First-principles data

TaMoS2Se2 (P-6m2), +1.2% biaxial strain in the (0001) plane; PBE+D3(BJ) (remark: without LO-TO splitting); highest-frequency Γ mode without LO–TO splitting: 387 cm-1
As$_2$GaIn (P3m1); PET-MAD-S 1.6+D3(BJ) (machine-learned potential) (remark: without LO-TO splitting); highest-frequency Γ mode without LO–TO splitting: 247 cm-1
Al$_2$Co (I4/mmm); RPBE (remark: without LO-TO splitting); highest-frequency Γ mode without LO–TO splitting: 458 cm-1
O$_6$Pb$_2$TiZr (P4/mmm); DFT (PBE) (remark: without LO-TO splitting); highest-frequency Γ mode without LO–TO splitting: 763 cm-1
hcp Au (P63/mmc), +3.6% shear strain between [1-100] and [0001]; r2SCAN meta-GGA (remark: without LO-TO splitting); highest-frequency Γ mode without LO–TO splitting: 135 cm-1
BiGaIn$_2$O$_6$ (R3); r2SCAN meta-GGA (remark: without LO-TO splitting); highest-frequency Γ mode without LO–TO splitting: 606 cm-1
HfO$_8$Ti$_2$V (Cmm2); PET-OMat-S (machine-learned potential) (remark: without LO-TO splitting); highest-frequency Γ mode without LO–TO splitting: 770 cm-1
CGePb$_2$ (P3m1); DFT-LDA (remark: without LO-TO splitting); highest-frequency Γ mode without LO–TO splitting: 461 cm-1
Sb$_2$Te$_3$, two-dimensional crystal, both in-plane lattice constants changed by -1.5%; DFT (PBE) (remark: without LO-TO splitting); highest-frequency Γ mode without LO–TO splitting: 175 cm-1
Fe3Co2Mn (P4/mmm); PET-OMat-S (machine-learned potential) (remark: without LO-TO splitting); highest-frequency Γ mode without LO–TO splitting: 287 cm-1
C$_2$Ge$_2$PbSi$_3$ (Pm); SevenNet-l3i5 (machine-learned potential) (remark: doubtful: it relaxed to a cell whose proportions differ from the given one's by over 8%; without LO-TO splitting); highest-frequency Γ mode without LO–TO splitting: 818 cm-1
HfZrNb2W2 (Pmma); PET-OMAD-S (machine-learned potential) (remark: without LO-TO splitting); highest-frequency Γ mode without LO–TO splitting: 292 cm-1